Simulation summary

* hexagonal Sc₁₀As₃Te₃ [#189]: PBEsol ρ_calc 5.41 g cm⁻³, energy relative to competing phases 47 meV/atom, density of states at the Fermi energy 0.67 per eV per atom
* cubic ZnBe₃Te₄ [#215]: r2SCAN+rVV10 ρ_calc 5.26 g cm⁻³, energy relative to competing phases 17 meV/atom, atomisation energy per atom 3.38 eV/atom
* tetragonal Mg₂HgCdSe₄ [#82]: r2SCAN+rVV10 ρ_calc 5.15 g cm⁻³, energy relative to competing phases 25 meV/atom, atomisation energy per atom 3.02 eV/atom
* MnInTeO6 [Pc]: r2SCAN+U ρ_calc 6.26 g cm⁻³, energy relative to competing phases 36 meV/atom